Calculated properties

monoclinic C₃Hf₄In₃Nb₂ [C2/c, monoclinic] / r2SCAN / N_5d(E_F) of Hf in states/(eV·Hf atom) 0.57 / N_4d(E_F) of Nb in states/(eV·Nb atom) 0.94 / N_5s(E_F) of In in states/(eV·In atom) 0.017 / N_5p(E_F) of In in states/(eV·In atom) 0.12 / N_2p(E_F) of C in states/(eV·C atom) 0.044
LaPd3B [P4mm] / r2SCAN / N_5d(E_F) of La in states/(eV·La atom) 0.27 / N_4f(E_F) of La in states/(eV·La atom) 0.033 / N_4d(E_F) of Pd in states/(eV·Pd atom) 0.091 / N_2p(E_F) of B in states/(eV·B atom) 0.21
cubic PtRhYZn [F-43m, cubic] / r2SCAN / N_4d(E_F) of Y in states/(eV·Y atom) 0.39 / N_4d(E_F) of Rh in states/(eV·Rh atom) 0.78 / N_5d(E_F) of Pt in states/(eV·Pt atom) 0.27 / N_3d(E_F) of Zn in states/(eV·Zn atom) 0.006
monoclinic Au₄Ga₂Sn₅ [C2/m, monoclinic] / r2SCAN / N_5d(E_F) of Au in states/(eV·Au atom) 0.087 / N_4s(E_F) of Ga in states/(eV·Ga atom) 0.11 / N_4p(E_F) of Ga in states/(eV·Ga atom) 0.35 / N_5s(E_F) of Sn in states/(eV·Sn atom) 0.080 / N_5p(E_F) of Sn in states/(eV·Sn atom) 0.46
BaAu5In2 [Immm] / r2SCAN / N_5d(E_F) of Ba in states/(eV·Ba atom) 0.46 / N_5d(E_F) of Au in states/(eV·Au atom) 0.070 / N_5s(E_F) of In in states/(eV·In atom) 0.12 / N_5p(E_F) of In in states/(eV·In atom) 0.49
orthorhombic Au₃Bi [Pmmn, orthorhombic] / r2SCAN / N_5d(E_F) of Au in states/(eV·Au atom) 0.10 / N_6s(E_F) of Bi in states/(eV·Bi atom) 0.016 / N_6p(E_F) of Bi in states/(eV·Bi atom) 0.66
Co2Pt [Cm] / r2SCAN / N_3d(E_F) of Co in states/(eV·Co atom) 0.87 / N_5d(E_F) of Pt in states/(eV·Pt atom) 0.34
UOs4P12 [Im-3] / r2SCAN / N_6d(E_F) of U in states/(eV·U atom) 0.006 / N_5f(E_F) of U in states/(eV·U atom) 0.48 / N_5d(E_F) of Os in states/(eV·Os atom) 0.017 / N_3p(E_F) of P in states/(eV·P atom) 0.008
tetragonal NbPd₁₂V₃ [P4/mmm, tetragonal] / r2SCAN / N_4d(E_F) of Nb in states/(eV·Nb atom) 0.56 / N_3d(E_F) of V in states/(eV·V atom) 1.15 / N_4d(E_F) of Pd in states/(eV·Pd atom) 0.16
tetragonal Ca₂CuPt₄Sn₃ [P-4m2, tetragonal] / r2SCAN / N_3d(E_F) of Ca in states/(eV·Ca atom) 0.31 / N_5d(E_F) of Pt in states/(eV·Pt atom) 0.40 / N_3d(E_F) of Cu in states/(eV·Cu atom) 0.13 / N_5s(E_F) of Sn in states/(eV·Sn atom) 0.048 / N_5p(E_F) of Sn in states/(eV·Sn atom) 0.55
orthorhombic Al₃MnRh₄ [Pmmm, orthorhombic] / r2SCAN / N_3d(E_F) of Mn in states/(eV·Mn atom) 0.27 / N_4d(E_F) of Rh in states/(eV·Rh atom) 0.21 / N_3p(E_F) of Al in states/(eV·Al atom) 0.091
DyCoSn2 [P-1] / r2SCAN / N_5d(E_F) of Dy in states/(eV·Dy atom) 0.28 / N_3d(E_F) of Co in states/(eV·Co atom) 0.44 / N_5s(E_F) of Sn in states/(eV·Sn atom) 0.016 / N_5p(E_F) of Sn in states/(eV·Sn atom) 0.16
tetragonal GaZr₅ [P4/mmm, tetragonal] / r2SCAN / N_4d(E_F) of Zr in states/(eV·Zr atom) 1.11 / N_4s(E_F) of Ga in states/(eV·Ga atom) 0.029 / N_4p(E_F) of Ga in states/(eV·Ga atom) 0.30
tetragonal Ag₂Au₂La [I4/mmm, tetragonal] / r2SCAN / N_5d(E_F) of La in states/(eV·La atom) 0.79 / N_4f(E_F) of La in states/(eV·La atom) 0.094 / N_4d(E_F) of Ag in states/(eV·Ag atom) 0.040 / N_5d(E_F) of Au in states/(eV·Au atom) 0.061
monoclinic BTa₄Te₅ [C2/m, monoclinic] / r2SCAN / N_5d(E_F) of Ta in states/(eV·Ta atom) 0.42 / N_2p(E_F) of B in states/(eV·B atom) 0.026 / N_5s(E_F) of Te in states/(eV·Te atom) 0.006 / N_5p(E_F) of Te in states/(eV·Te atom) 0.15
Sc3Ir4Al [Pmmm] / r2SCAN / N_3d(E_F) of Sc in states/(eV·Sc atom) 0.031 / N_5d(E_F) of Ir in states/(eV·Ir atom) 0.12 / N_3p(E_F) of Al in states/(eV·Al atom) 0.044
orthorhombic Cu₂InTe₃ [Imm2, orthorhombic] / r²SCAN+rVV10 / N_3d(E_F) of Cu in states/(eV·Cu atom) 0.36 / N_5s(E_F) of In in states/(eV·In atom) 0.016 / N_5p(E_F) of In in states/(eV·In atom) 0.072 / N_5s(E_F) of Te in states/(eV·Te atom) 0.010 / N_5p(E_F) of Te in states/(eV·Te atom) 0.53
orthorhombic Cu₃LaSi [Cmcm, orthorhombic] / r2SCAN / N_5d(E_F) of La in states/(eV·La atom) 0.76 / N_4f(E_F) of La in states/(eV·La atom) 0.074 / N_3d(E_F) of Cu in states/(eV·Cu atom) 0.12 / N_3p(E_F) of Si in states/(eV·Si atom) 0.53
Ca6CuZn5 [Cmmm] / r2SCAN / N_3d(E_F) of Ca in states/(eV·Ca atom) 0.62 / N_3d(E_F) of Cu in states/(eV·Cu atom) 0.070 / N_3d(E_F) of Zn in states/(eV·Zn atom) 0.005
monoclinic Ni₃Sn₂Sr [C2/m, monoclinic] / r2SCAN / N_4d(E_F) of Sr in states/(eV·Sr atom) 0.40 / N_3d(E_F) of Ni in states/(eV·Ni atom) 0.67 / N_5s(E_F) of Sn in states/(eV·Sn atom) 0.050 / N_5p(E_F) of Sn in states/(eV·Sn atom) 0.41
tetragonal AlAsCuO [P4/nmm, tetragonal] / r2SCAN / N_3d(E_F) of Cu in states/(eV·Cu atom) 0.12 / N_3p(E_F) of Al in states/(eV·Al atom) 0.060 / N_4s(E_F) of As in states/(eV·As atom) 0.025 / N_4p(E_F) of As in states/(eV·As atom) 0.43 / N_2p(E_F) of O in states/(eV·O atom) 0.013
L12 Rh₃Sc / r2SCAN / N_3d(E_F) of Sc in states/(eV·Sc atom) 0.43 / N_4d(E_F) of Rh in states/(eV·Rh atom) 0.82
Ag2Co2US6 [C2/m] / r2SCAN / N_4d(E_F) of Ag in states/(eV·Ag atom) 0.018 / N_3d(E_F) of Co in states/(eV·Co atom) 0.33 / N_6d(E_F) of U in states/(eV·U atom) 0.039 / N_5f(E_F) of U in states/(eV·U atom) 0.41 / N_3p(E_F) of S in states/(eV·S atom) 0.089
Sc3PS2 [Immm] / r2SCAN / N_3d(E_F) of Sc in states/(eV·Sc atom) 0.72 / N_3p(E_F) of P in states/(eV·P atom) 0.064 / N_3p(E_F) of S in states/(eV·S atom) 0.061
monoclinic C₅Ca₄Ni₂Rh [C2/m, monoclinic] / r2SCAN / N_3d(E_F) of Ca in states/(eV·Ca atom) 0.10 / N_3d(E_F) of Ni in states/(eV·Ni atom) 0.27 / N_4d(E_F) of Rh in states/(eV·Rh atom) 0.30 / N_2p(E_F) of C in states/(eV·C atom) 0.16
tetragonal FeGa₃Pt₁₂ [P4/mmm, tetragonal] / r2SCAN / N_3d(E_F) of Fe in states/(eV·Fe atom) 0.17 / N_5d(E_F) of Pt in states/(eV·Pt atom) 0.74 / N_4s(E_F) of Ga in states/(eV·Ga atom) 0.047 / N_4p(E_F) of Ga in states/(eV·Ga atom) 0.085
orthorhombic AuCTh₃ [Cmcm, orthorhombic] / r2SCAN / N_6d(E_F) of Th in states/(eV·Th atom) 0.73 / N_5f(E_F) of Th in states/(eV·Th atom) 0.24 / N_5d(E_F) of Au in states/(eV·Au atom) 0.073 / N_2p(E_F) of C in states/(eV·C atom) 0.19
hexagonal Co₂In₃Sc₃ [P-62m, hexagonal] / r2SCAN / N_3d(E_F) of Sc in states/(eV·Sc atom) 0.57 / N_3d(E_F) of Co in states/(eV·Co atom) 0.61 / N_5s(E_F) of In in states/(eV·In atom) 0.027 / N_5p(E_F) of In in states/(eV·In atom) 0.38
MoCo5Ga4 [P4/mmm] / r2SCAN / N_4d(E_F) of Mo in states/(eV·Mo atom) 0.60 / N_3d(E_F) of Co in states/(eV·Co atom) 0.31 / N_4s(E_F) of Ga in states/(eV·Ga atom) 0.009 / N_4p(E_F) of Ga in states/(eV·Ga atom) 0.082
tetragonal Hf₅PtZn₄ [P4/mmm, tetragonal] / r2SCAN / N_5d(E_F) of Hf in states/(eV·Hf atom) 0.75 / N_5d(E_F) of Pt in states/(eV·Pt atom) 0.43 / N_3d(E_F) of Zn in states/(eV·Zn atom) 0.011
orthorhombic Al₂IrPd₂ [Cmmm, orthorhombic] / r2SCAN / N_5d(E_F) of Ir in states/(eV·Ir atom) 0.094 / N_4d(E_F) of Pd in states/(eV·Pd atom) 0.13 / N_3p(E_F) of Al in states/(eV·Al atom) 0.13
tetragonal HoPd₂Si₂ [I4/mmm, tetragonal] / r2SCAN / N_5d(E_F) of Ho in states/(eV·Ho atom) 0.57 / N_4d(E_F) of Pd in states/(eV·Pd atom) 0.31 / N_3p(E_F) of Si in states/(eV·Si atom) 0.32